compound & symmetry & case & method & remark & substitution energy [eV] \\
\hline
Ba$_2$Rh$_3$IrSn$_4$ & P-4m2 & substitutional antimony on the tin site (SbSn) (site 2 of 3), substituted fraction x = 1/16 & SevenNet-0 (machine-learned potential) & - & -0.14 \\
ScGa$_2$AlN$_4$ & Amm2 & substitutional phosphorus on the nitrogen site (PN) (next to 1 Al, 2 Ga and 1 Sc), substituted fraction x = 1/16 & HSE06 & - & 2.38 \\
Mg$_3$Ru$_2$Ga$_3$ & P-62m & substitutional cobalt on the ruthenium site (CoRu), substituted fraction x = 1/6 & r2SCAN+rVV10 & - & 0.72 \\
Ti$_3$ZnN & P6$_3$/mmc & substitutional oxygen on the nitrogen site (ON), substituted fraction x = 1/6 & r²SCAN & - & -1.65 \\
Ta$_3$W$_2$Mo$_2$P$_7$ & P3m1 & substitutional titanium on the tungsten site (TiW) (site 1 of 2), substituted fraction x = 1/6 & r2SCAN+rVV10 & - & -1.86 \\
Ba$_2$Au$_4$Ga$_3$Sb & C222 & substitutional calcium on the barium site (CaBa), substituted fraction x = 1/6 & PBEsol & - & 0.37 \\
Mg7Au & Fm-3m & Cd substituting for Mg (next to 12 Mg), 1 in 56 & rMS-RPBEl & - & -0.62 \\
Pt$_5$GaAs & P4/mmm & substitutional germanium on the arsenic site (GeAs), substituted fraction x = 1/4 & r²SCAN & - & -0.51 \\
rocksalt SnTe & Fm-3m & substitutional magnesium on the tin site (MgSn), substituted fraction x = 1/16 & HSE06 & doubtful: it includes the strain energy of another functional's geometry & -1.21 \\
Sc6ZnSnN8 & P-42m & Y substituting for Sc (site 2 of 3), 1 in 12 & LDA & doubtful: it includes the strain energy of another functional's geometry & 0.59 \\
Rb$_2$Po$_3$ & Cc & substitutional barium on the rubidium site (BaRb) (site 2 of 2), substituted fraction x = 1/12 & vdW-DF & doubtful: it includes the strain energy of another functional's geometry & -1.46 \\
NaCuHf$_2$Se$_5$ & P2$_1$/m & substitutional zinc on the copper site (ZnCu), substituted fraction x = 1/4 & rev-vdW-DF2 & doubtful: it includes the strain energy of another functional's geometry & 0.20 \\
BaCF & C2/m & substitutional nitrogen on the carbon site (NC), substituted fraction x = 1/8 & PET-OMat-S+D3(BJ) (machine-learned potential) & - & -1.72 \\
VAl12 & Im-3 & Hg substituting for Al, 1 in 24 & r²SCAN & - & 0.78 \\
pyrite IrO$_2$ & - & substitutional zinc on the iridium site (ZnIr), substituted fraction x = 1/16 & PET-MAD-S 1.6 (machine-learned potential) & - & -0.36 \\
ordered BeSe$_{0.25}$Te$_{0.75}$ & P-4m2 & substitutional bismuth on the tellurium site (BiTe) (site 1 of 2), substituted fraction x = 1/24 & r2SCAN+rVV10 & doubtful: it includes the strain energy of another functional's geometry & 2.70 \\